YOF (yttrium oxide fluoride) (No. 62), N at the O position (N_O)
functional: r2SCAN with HSE06 band edges
number of unpaired spins in charge state +3: 2
number of unpaired spins in charge state +2: 1
number of unpaired spins in charge state +1: 0.00
number of unpaired spins in charge state 0: 1
number of unpaired spins in charge state -1: 0.00

Sn₃Ca₉O₂ (No. 164), (101̄0) surface plane, CaSn-terminated, with 2 Ca beneath, from the bulk band edges
functional: HSE06 hybrid DFT
VBM depth below vacuum: 3.62 eV

antiperovskite SnSr₃O (No. 221), (100) surface plane, SrSn-terminated, with Sr₂O beneath
functional: r2SCAN+rVV10
electron work function: 3.33 eV

GaAl7O12 (R-3), O vacancy, site 18f at 0.0 0.16 0.25
functional: DD-RSH-CAM
remark: further charges may be stable
zero-phonon line for hole capture in charge state +1: 4.78 eV
dFC (hole capture, initial charge state +1): 1.57 eV
mean energy of the phonons coupled to hole capture by a centre of charge +1: 72 meV
lower-bound estimate of the Huang–Rhys parameter S for hole trapping in charge state +1: 22.0
classical energy barrier for hole capture by multiphonon emission at charge +1: 1.64 eV
photoluminescence peak energy for radiative recombination of a valence-band hole with the defect in charge state +1: 3.21 eV

Al₈Mn₄Gd (No. 139), (101) surface plane, terminated by a half layer of Al, with GdMn₂Al₂ beneath
functional: r2SCAN meta-GGA
electron work function: 4.01 eV

BaAgAs (P63/mmc), K on Ba's site, in the growth that favours it most
functional: r2SCAN+rVV10 with HSE06 band edges
E_form at the VBM (q = 0): 0.00 eV
E_form at the VBM (q = -1): 0.00 eV

NbLi₈O₆ (No. 2)
functional: r2SCAN meta-GGA
mean atomic volume: 8.6 Å3/atom

Rb2NaAl6F21 (C2)
functional: r2SCAN meta-GGA
energy above hull (E_hull): 1 meV/atom
cohesive energy per atom: 5.16 eV/atom
density ρ: 3.20 g cm⁻³

C₂H₁₀Ga₂Ge₄N₂O₁₂ (No. 2), (1̄11) surface plane, Ga-terminated, with O beneath, from the bulk band edges
functional: r2SCAN+rVV10
electron affinity (EA): 3.59 eV

anti-K2NiF4-type Ba₄As₂O, (101) surface plane, BaO-terminated, with Ba beneath and, on the other side, Ba-terminated, with As beneath
functional: r2SCAN+rVV10
averaged surface energy E_surf: 0.56 J/m2
mean surface stress (fxx + fyy)/2 (tension positive): 0.5 N/m

Pt0.857Ir0.143S2 (P-3m1), random alloy
functional: r2SCAN+rVV10
mean atomic volume: 17.8 Å3/atom

monoclinic hafnium dioxide (No. 14), Sn–Ba complex (Sn_Hf–Ba_Hf)
functional: HSE06 hybrid DFT
Eb for Ba_Hf⁻ + Sn_Hf⁰ ⇌ (Ba_Hf-Sn_Hf)⁻ (isolated defects minus complex): 0.55 eV
Eb for Ba_Hf²⁻ + Sn_Hf⁰ ⇌ (Ba_Hf-Sn_Hf)²⁻ (isolated defects minus complex): 0.35 eV

Al₅Co₄Mn (No. 123), (001) surface plane, Al-terminated, with Co, Al, Co, Al, Co, Al and Co beneath and, on the other side, Mn-terminated, with Al beneath
functional: r2SCAN meta-GGA
averaged surface energy E_surf: 1.86 J/m2
mean surface stress (fxx + fyy)/2 (tension positive): 1.5 N/m

C15 Ir₂Zr, (311) surface plane, terminated by a half layer of Ir, with Zr beneath
functional: r2SCAN meta-GGA
vertical relaxation of surface iridium (negative towards the centre of the slab): -0.54 Å

CrNbO₄ (chromium orthoniobate) (No. 12), (001) surface plane, terminated by 2 O, with Cr beneath
functional: r2SCAN+U
E − E_VBM of occupied surface states: 0.48 eV
tensile surface stress τ averaged over in-plane directions: 3.6 N/m

ZnSe (zinc(II) selenide) (No. 216), Sbᵢ diffusion, zinc-blende, triply positive
functional: r2SCAN meta-GGA
3D migration barrier: 0.32 eV

Ga₃Ni₂Dy (No. 191), dilute Si dopant
functional: r2SCAN meta-GGA
remark: it replaces Ga; with a chemical potential of -0.51 eV for the replaced atom
E_sol relative to the pure solute element: -0.60 eV

BaZnO₂ (barium zinc oxide) (No. 63), (130) surface plane, Zn-terminated, with Ba beneath, from the bulk band edges
functional: r2SCAN meta-GGA
electron affinity (EA): 0.90 eV

UO2(OH)2 (Cmce)
functional: r2SCAN+rVV10
E_exf per unit area: 48.9 meV Å⁻²
energy of exfoliation: 100 meV/atom
depth of the monolayer valence band maximum below the vacuum level: 7.13 eV
monolayer electron affinity: 4.80 eV

Ga₄Y₂Sr₆O₁₅ (No. 5), Li at the Sr position (Li_Sr), Wyckoff site 2a, x = 0, y = 0, z = 0
functional: HSE06 hybrid DFT
remark: further charges may be stable
charge-state transition level (0/+) referenced to the VBM: 0.53 eV
charge-state transition level (0/+) under the CBM: 4.71 eV
charge-state transition level (−/0) referenced to the VBM: 0.81 eV
charge-state transition level (−/0) under the CBM: 4.42 eV

B₂S₂O₉ (No. 5), neutral B vacancy (V_B), boron-rich environment
functional: r2SCAN+rVV10
formation energy E_f: 10.02 eV

Sc₂ZnO₄ (No. 227), Dy at the Sc position (Dy_Sc)
functional: r2SCAN with HSE06 band edges
remark: 4f levels left out
charge-state transition level (0/+) referenced to the VBM: 0.24 eV
charge-state transition level (0/+) under the CBM: 4.64 eV

ZnMg₃O₄ (No. 215), (210) surface plane, terminated by a half layer of Mg, with 2 O beneath
functional: r2SCAN meta-GGA
E − E_VBM of occupied surface states: 0.62 eV
lowest empty surface level below the bottom of the conduction band: 0.12 eV
tensile surface stress τ averaged over in-plane directions: 1.0 N/m

monoclinic gallia, O–S complex (Oᵢ–S_O)
functional: HSE06 hybrid DFT
charge-state transition level (2−/0) referenced to the VBM: 4.11 eV
charge-state transition level (2−/0) under the CBM: 0.07 eV

AgLa₃SiSe₇ (No. 173), antisite Se on the Si sublattice (Se_Si)
functional: r2SCAN with HSE06 band edges
number of unpaired spins in charge state +2: 0.00
number of unpaired spins in charge state +1: 1
number of unpaired spins in charge state 0: 0.00
number of unpaired spins in charge state -1: 1
number of unpaired spins in charge state -2: 0.00

AlSr₃Sb₃ (No. 64), Si at the Al position (Si_Al)
functional: r2SCAN+rVV10 with HSE06 band edges
charge-state transition level (0/+) referenced to the VBM: 0.83 eV
charge-state transition level (0/+) under the CBM: 0.20 eV

MgAs4 (P41212), Te on As's site, site 8b at 0.02 0.9 0.13, in the growth that favours it most
functional: r2SCAN with HSE06 band edges
remark: further charges may be stable
E_form at the VBM (q = +1): 0.30 eV
E_form at the VBM (q = 0): 1.57 eV

Tm2Ti2O7 (Fd-3m), self-trapped electron
functional: r2SCAN meta-GGA
EST: 0.54 eV
level position below the CBM: 1.46 eV
distortion energy E_dist: 0.92 eV
activation energy for hopping: 0.09 eV

rutile germanium oxide (No. 136), neutral Ge vacancy (V_Ge), germanium-rich environment
functional: r2SCAN meta-GGA
formation energy E_f: 11.65 eV

C₁₀H₈N₆Se₂Zn (No. 64), S at the N position (S_N), Wyckoff site 8f, x = 0, y = 0.1, z = 0.86
functional: r2SCAN+rVV10 with HSE06 band edges
charge-state transition level (0/+) referenced to the VBM: 1.51 eV
charge-state transition level (0/+) under the CBM: 1.52 eV

GeSnSe (Ge fraction 0.25) (No. 62), random-alloy phase
functional: r2SCAN+rVV10
average first-neighbour Ge–Se interatomic distance: 2.57 Å
average first-neighbour Sn–Se interatomic distance: 2.76 Å

Cu2CdGeTe2Se2 (C2), (11-1) surface, ending in CuTe over CuSe
functional: r2SCAN+rVV10
electron work function: 5.34 eV